Simulation summary

We ran r2SCAN on RuSb in Pnma and found that its rms displacement along one axis at 298 K (Ru) is 0.079 Å and its rms displacement along one axis at 298 K (Sb) is 0.074 Å.

When Y2GeO4(CO3) in P-1 is calculated with r2SCAN, the rms displacement along one axis at 298 K (Y) is 0.072 Å, the rms displacement along one axis at 298 K (Ge) is 0.062 Å, the rms displacement along one axis at 298 K (C) is 0.075 Å and the rms displacement along one axis at 298 K (O) is 0.088 Å.

When Ag$_{2}$HgGeTe$_{4}$ in I-4 is calculated with r2SCAN+rVV10, the rms displacement along one axis at 298 K (Ag) is 0.198 Å, the rms displacement along one axis at 298 K (Hg) is 0.203 Å, the rms displacement along one axis at 298 K (Ge) is 0.123 Å and the rms displacement along one axis at 298 K (Te) is 0.149 Å.

When Mg$_{14}$NiCoO$_{16}$ in Pmmm is calculated with r2SCAN+U, the rms displacement along one axis at 298 K (Mg) is 0.063 Å, the rms displacement along one axis at 298 K (Ni) is 0.058 Å, the rms displacement along one axis at 298 K (Co) is 0.059 Å and the rms displacement along one axis at 298 K (O) is 0.063 Å.

When CuAuIn2Te4 in I-42m is calculated with r2SCAN+rVV10, the rms displacement along one axis at 298 K (Cu) is 0.149 Å, the rms displacement along one axis at 298 K (Au) is 0.207 Å, the rms displacement along one axis at 298 K (In) is 0.127 Å and the rms displacement along one axis at 298 K (Te) is 0.124 Å.

When MgFeCrO$_{4}$ in P4$_{1}$22 is calculated with r2SCAN+U, the rms displacement along one axis at 298 K (Mg) is 0.070 Å, the rms displacement along one axis at 298 K (Fe) is 0.066 Å, the rms displacement along one axis at 298 K (Cr) is 0.057 Å and the rms displacement along one axis at 298 K (O) is 0.069 Å.

We ran r2SCAN on Ni3Sn-type lanthanum trialuminide in P6$_{3}$/mmc and found that its rms displacement along one axis at 298 K (La) is 0.076 Å and its rms displacement along one axis at 298 K (Al) is 0.090 Å.

We ran r2SCAN+rVV10 on BaSrAuSb in F-43m and found that its rms displacement along one axis at 298 K (Ba) is 0.115 Å, its rms displacement along one axis at 298 K (Sr) is 0.123 Å, its rms displacement along one axis at 298 K (Au) is 0.180 Å and its rms displacement along one axis at 298 K (Sb) is 0.111 Å.

When Nb$_{2}$Co$_{2}$GaBi in I-42d is calculated with r2SCAN, the rms displacement along one axis at 298 K (Nb) is 0.061 Å, the rms displacement along one axis at 298 K (Co) is 0.062 Å, the rms displacement along one axis at 298 K (Ga) is 0.070 Å and the rms displacement along one axis at 298 K (Bi) is 0.061 Å.

When HfFeRhAl in F-43m is calculated with r2SCAN, the rms displacement along one axis at 298 K (Hf) is 0.054 Å, the rms displacement along one axis at 298 K (Fe) is 0.060 Å, the rms displacement along one axis at 298 K (Rh) is 0.055 Å and the rms displacement along one axis at 298 K (Al) is 0.067 Å.

When manganese tetraboride in Pnnm is calculated with r2SCAN, the rms displacement along one axis at 298 K (Mn) is 0.043 Å and the rms displacement along one axis at 298 K (B) is 0.059 Å.

We ran r2SCAN on barium titanate in C2/c and found that its rms displacement along one axis at 298 K (Ba) is 0.097 Å, its rms displacement along one axis at 298 K (Ti) is 0.080 Å and its rms displacement along one axis at 298 K (O) is 0.108 Å.

We ran r2SCAN on sodium metasilicate in Cmc2$_{1}$ and found that its rms displacement along one axis at 298 K (Na) is 0.108 Å, its rms displacement along one axis at 298 K (Si) is 0.074 Å and its rms displacement along one axis at 298 K (O) is 0.098 Å.

When Gd$_{2}$NBr$_{3}$ in P-1 is calculated with r2SCAN+rVV10, the rms displacement along one axis at 298 K (Gd) is 0.100 Å, the rms displacement along one axis at 298 K (N) is 0.099 Å and the rms displacement along one axis at 298 K (Br) is 0.132 Å.

We ran r2SCAN on BaTiN2 in P4/nmm and found that its rms displacement along one axis at 298 K (Ba) is 0.087 Å, its rms displacement along one axis at 298 K (Ti) is 0.063 Å and its rms displacement along one axis at 298 K (N) is 0.085 Å.

We ran r2SCAN on chromium dihydride in I4/mmm and found that its rms displacement along one axis at 298 K (Cr) is 0.075 Å and its rms displacement along one axis at 298 K (H) is 0.138 Å.

We ran r2SCAN on Sc$_{2}$RuSi$_{2}$ in C2/m and found that its rms displacement along one axis at 298 K (Sc) is 0.077 Å, its rms displacement along one axis at 298 K (Ru) is 0.062 Å and its rms displacement along one axis at 298 K (Si) is 0.072 Å.

We ran r2SCAN+U on orthorhombic manganese orthovanadate and found that its rms displacement along one axis at 298 K (Mn) is 0.084 Å, its rms displacement along one axis at 298 K (V) is 0.068 Å and its rms displacement along one axis at 298 K (O) is 0.089 Å.

We ran r2SCAN+rVV10 on NaBaP in P-62m and found that its rms displacement along one axis at 298 K (Na) is 0.134 Å, its rms displacement along one axis at 298 K (Ba) is 0.108 Å and its rms displacement along one axis at 298 K (P) is 0.104 Å.

When gallium tantalate in Pnc2 is calculated with r2SCAN, the rms displacement along one axis at 298 K (Ga) is 0.066 Å, the rms displacement along one axis at 298 K (Ta) is 0.056 Å and the rms displacement along one axis at 298 K (O) is 0.071 Å.

We ran r2SCAN on Mg$_{6}$In$_{2}$N in Fm-3m and found that its rms displacement along one axis at 298 K (Mg) is 0.108 Å, its rms displacement along one axis at 298 K (In) is 0.103 Å and its rms displacement along one axis at 298 K (N) is 0.092 Å.

When Fe$_{3}$F$_{8}$·2H$_{2}$O in P-1 is calculated with r2SCAN+U, the rms displacement along one axis at 298 K (Fe) is 0.087 Å, the rms displacement along one axis at 298 K (O) is 0.144 Å, the rms displacement along one axis at 298 K (H) is 0.193 Å and the rms displacement along one axis at 298 K (F) is 0.124 Å.

When Mg$_{3}$TeSe$_{2}$ in Cc is calculated with r2SCAN+rVV10, the rms displacement along one axis at 298 K (Mg) is 0.130 Å, the rms displacement along one axis at 298 K (Te) is 0.124 Å and the rms displacement along one axis at 298 K (Se) is 0.119 Å.

We ran r2SCAN+rVV10 on ytterbium(II) bromide in Pbca and found that its rms displacement along one axis at 298 K (Yb) is 0.119 Å and its rms displacement along one axis at 298 K (Br) is 0.126 Å.